{"formula": "VCr₇", "sg": "I4/mmm", "case": "P = 4 GPa", "xc": "optB88-vdW", "electronic DOS in a window of about ±0.2 eV centered on the Fermi energy [states/eV per atom]": 0.629}
{"formula": "CoAu₃Al₄", "sg": "P3̄m1", "xc": "r2SCAN", "crystallographic density Dx [g/cc]": 9.213, "mean nearest-neighbour (NN) spacing [angstrom]": 2.521, "cell length a [angstrom]": 3.869, "lattice parameter c [angstrom]": 10.54, "average distance from the Al site to its first coordination shell [angstrom]": 2.669}
{"formula": "Cs₂Ca₂H₂Cl₃F", "sg": "Fmmm", "xc": "HSE06", "calculated VBM–CBM gap [eV]": 4.62}
{"formula": "HfPd", "sg": "P4/nmm", "case": "under biaxial strain of -3% in the (110) plane", "xc": "optB88-vdW", "electronic DOS in a window of about ±0.2 eV centered on the Fermi energy [states/eV per atom]": 0.775, "average band velocity magnitude at EF [10⁵ m/s]": 3.001}
{"formula": "Ta₃In₂S₆", "sg": "R32", "xc": "AM05", "electronic DOS in a window of about ±0.4 eV centered on the Fermi energy [states/eV per atom]": 0.262}
{"formula": "Ta₅Ru", "sg": "Cmmm", "case": "strained +3% in shear between [010] and [100]", "xc": "r2SCAN", "mean nearest-neighbour (NN) spacing [angstrom]": 2.743, "minimum distance from Ta to its nearest neighbors [angstrom]": 2.731, "maximum first-shell bond length around tantalum [angstrom]": 3.332}
{"formula": "Mo₂CrNiN", "sg": "P4/mmm", "case": "using the Mo₂CrPtN cell parameters", "xc": "LDA", "total magnetic moment per atom [Bohr magnetons per atom]": 0.07}
{"formula": "Cs2SrF4", "sg": "I4/mmm", "xc": "vdW-DF-cx", "V/N [A^3/atom]": 23.9}
{"formula": "Au₁₅AgSn₄", "sg": "P4/mmm", "xc": "PET-OMat-S (machine-learned potential)", "formation energy from the elements [eV per atom]": -0.03}
{"formula": "RhNi₂Pt₂", "sg": "C2/m", "xc": "r2SCAN", "electronic DOS in a window of about ±0.2 eV centered on the Fermi energy [states/eV per atom]": 1.014, "spin polarisation of the electronic states near the Fermi level [%]": -41.64, "largest local magnetic moment (spin contribution) [μB]": 0.925}
{"formula": "Sr₂CaRuO₆", "sg": "I4/m", "case": "under biaxial strain of -2.4% in the (001) plane", "xc": "HSE12s", "remark": "doubtful", "calculated VBM–CBM gap [eV]": 0.98}
{"formula": "gallium niobate", "sg": "C2/m", "case": "ε_[100] = +0.75%, uniaxial", "xc": "HSE06", "calculated VBM–CBM gap [eV]": 5.22}
{"formula": "LiHg₂InSe₂S₂", "sg": "P4̄", "xc": "PBEsol", "calculated minimum vertical band gap [eV]": 0.612}
{"formula": "C10H6Tl2F4N4", "sg": "C2/m", "xc": "PBEsol+D3", "remark": "doubtful: it includes the strain energy of another functional's geometry", "formation energy from the elements [eV per atom]": -0.07}
{"formula": "K₆Fe₂O₅", "sg": "Cm", "case": "ε_[001] = +1.6%, uniaxial", "xc": "PBEsol", "remark": "doubtful", "electron effective mass m* [m₀]": 1.55}
{"formula": "Sc₄RhCo₂Hg", "sg": "R3̄m", "case": "under biaxial strain of +1.2% in the (0001) plane", "xc": "MACE-MPA-0 (machine-learned potential)", "V/N [A^3/atom]": 17.5}
{"formula": "KAlBiH", "sg": "P3m1", "xc": "PET-OMat-S (machine-learned potential)", "formation energy from the elements [eV per atom]": -0.24}
{"formula": "Ag₅FBr₄", "sg": "I4/mmm", "xc": "PET-MAD-S 1.6+D3(BJ) (machine-learned potential)", "remark": "without LO-TO splitting", "highest Γ-point phonon frequency [cm^-1]": 227}
{"formula": "TiPt₂S₃Se₃", "sg": "P3m1", "case": "under biaxial strain of +0.8% in the (0001) plane", "xc": "HSE06+D3", "V/N [A^3/atom]": 20.8}
{"formula": "CH₇B₃O", "sg": "P1̄", "xc": "LDA", "remark": "doubtful: it includes the strain energy of another functional's geometry", "formation energy from the elements [eV per atom]": -0.16}
{"formula": "Nb4FeIr3", "sg": "I4/mmm", "xc": "PBEsol+DMFT", "calculated VBM–CBM gap [eV]": 0.00}
{"formula": "HfZrSeO5", "sg": "Pm", "case": "-1.5% uniaxial strain along [010], other dimensions held", "xc": "MVS", "remark": "doubtful", "directional harmonic mean hole mass ⟨1/mh*⟩⁻¹ [m₀]": 0.604}
{"formula": "LiMn₂Rh₃", "sg": "P4/mmm", "xc": "PET-OMat-S (machine-learned potential)", "remark": "without LO-TO splitting", "highest Γ-point phonon frequency [cm^-1]": 450}
{"formula": "LaY₂ScP₄", "sg": "Imma", "case": "under biaxial strain of -2.25% in the (001) plane", "xc": "SOGGA11", "V/N [A^3/atom]": 22.6}